First-principles data

MnNi3N in P4/mmm by SevenNet-l3i5 (machine-learned potential) -> enthalpy of formation -0.05 eV atom⁻¹